Computed values

Cu5Rh [Cmmm], (100) face, 7.3 Å film
functional: HSE06 hybrid DFT
work function Φ: 4.61 eV